Task: estimate the DFT-r2SCAN result for the (010) surface plane of monoclinic La23PdO24(O2)12 (Pm).
Answer: E_surf 0.92 J/m2